First-principles data

r2SCAN+D3(BJ) gives AlGaB2N4 [Pmm2, #25] an electron band mass of 0.48 m₀.